{"formula": "Al₃PAs₂", "sg": "I4̄m2", "case": "-2.25% uniaxial strain along [100], other dimensions held", "xc": "RPBE", "strain energy per atom [meV/atom]": 5.032, "tension-positive uniaxial stress [GPa]": -3.139}
{"formula": "Ga₂ScInO₆", "sg": "R3", "case": "-3% biaxial strain in the (0001) plane", "xc": "PET-OMat-S (machine-learned potential)", "atomic volume [Å³ per atom]": 11}